Calculated properties

Within r²SCAN, ScMnSi [P-62m] is found to have a formation energy of -0.67 eV per atom.

SrLaNbVO6 [Pc] was studied in r²SCAN, where its formation energy equals -3.21 eV per atom.

Within r²SCAN, La3TlAs [Cmcm] is found to have a formation energy of -0.94 eV per atom.

Within GGA-PBEsol, SnIn2Co3 [P6/mmm] is found to have a formation energy of -0.01 eV per atom.

Rh2MnTi [P4/mmm] was studied in r²SCAN, where its formation energy equals -0.75 eV per atom.

Si3KrO6 [R-3m] was studied in r²SCAN, where its formation energy equals -2.67 eV per atom.

Within r2SCAN+rVV10, double perovskite TaLuCa2O6 is found to have a formation energy of -3.54 eV per atom.

VMgCl4 [P2/m] was studied in r2SCAN+U, where its formation energy equals -1.80 eV per atom.

Hf5Lu2O13 [P1] was studied in GGA-PBE, where its formation energy equals -3.47 eV per atom.

Within r2SCAN+rVV10, Cs6OTeBr2 [R3] is found to have a formation energy of -1.51 eV per atom.

RuUGe [Pnma] (non-spin-polarized) was studied in r²SCAN, where its formation energy equals -0.41 eV per atom.

Within r²SCAN, CrVH4 [P4/mmm] is found to have a formation energy of -0.16 eV per atom.

Within r²SCAN, CuNa2P [Cmcm] is found to have a formation energy of -0.47 eV per atom.

CdGeO3 ilmenite [R-3] was studied in GGA-PBE, where its formation energy equals -1.41 eV per atom.

Within r2SCAN+rVV10, Mg2TlBr6 [P-1] is found to have a formation energy of -1.28 eV per atom.

FeCuCs2Br6 [I4/mmm] was studied in r2SCANh, where its formation energy equals -1.27 eV per atom.

WMnCa2O6 [R3] was studied in r2SCAN+U, where its formation energy equals -2.76 eV per atom.

Ta2HgCs2O7 [Imm2] was studied in r²SCAN, where its formation energy equals -2.33 eV per atom.

LiMn2Ga2As4 [C2] was studied in r²SCAN, where its formation energy equals -0.39 eV per atom.

Within r²SCAN, NaCrTiO4 [Pmma] is found to have a formation energy of -2.71 eV per atom.

Within r²SCAN, Ru3HfB [P4/mbm] is found to have a formation energy of -0.53 eV per atom.

AgBr2 [C2/m] was studied in HSEsol, where its formation energy equals -0.25 eV per atom.

Within r²SCAN, Be2BaP2 [I4/mmm] is found to have a formation energy of -0.86 eV per atom.

Within r2SCAN+U+rVV10, Rb2VCl6 [I4/mmm] is found to have a formation energy of -1.79 eV per atom.

Within HSE, NiSr2PoO6 [Fm-3m] is found to have a formation energy of -1.75 eV per atom.

Within GGA-PBE, gamma-gallium is found to have a formation energy of 0.02 eV per atom.

Sr3NiFeO7 [I4mm] was studied in r²SCAN, where its formation energy equals -2.25 eV per atom.

FeBe2O3 [Cm] was studied in r²SCAN, where its formation energy equals -2.35 eV per atom.

Within r²SCAN, Fe3La3Ca2O12 [P1] is found to have a formation energy of -2.75 eV per atom.

Within r²SCAN, Pb15Nb2Se3 [P-6m2] is found to have a formation energy of -0.24 eV per atom.

Within r2SCAN+U, Mn2CdO3 [P-3m1] is found to have a formation energy of -1.74 eV per atom.

UBaN2 [P63/mmc] was studied in GGA-PBE, where its formation energy equals -1.04 eV per atom.